{"formula": "Mg10GeTe12", "sg": "P3", "case": "interstitial Ag", "xc": "DFT-r2SCAN", "Ag-induced change in net cell magnetic moment (one atom added) [μ_B]": 0.96}